diamond cubic Si [Fd-3m], Sn on Si's site next to interstitial N, charge 0, spin 1/2, about Cs symmetry, nucleus: Si with 4 Si at 2.33 to 2.36 Å, 3.75 Å from the atom with the most spin, mean of 2 alike / r²SCAN on HSE06 geometries (remark: sensitive to the k-mesh) / atomic spin population (Voronoi partitioning): 0.029 electrons